First-principles data

When HfCl4 adsorbed on a full inhibitor layer of 1,2-ethanedithiol (bound by ethanedithiol → C2H5S2* + ½ H2; 3.2 per nm²), less one molecule per cell, on bare Ru(0001) (1.57 nm² cell) is calculated with optB88-vdW//r²SCAN+rVV10 (remark: not checked against measurements), the molecular ΔE_ads (negative for binding) is -2.55 eV.

When MoCl5 adsorbed on a full inhibitor layer of aniline (bound by aniline + OH* → C6H6N* + H2O; 4.9 per nm²), less one molecule per cell, on hydroxylated wurtzite ZnO(0001) (5.6 bridging OH/nm²) (1.44 nm² surface unit cell) is calculated with optB88-vdW//r²SCAN+rVV10 (remark: not checked against measurements; the adsorbed precursor is ionized, so this holds only at about one per cell; the polar slab has an unscreened field), the molecular ΔE_ads (negative for binding) is -1.11 eV.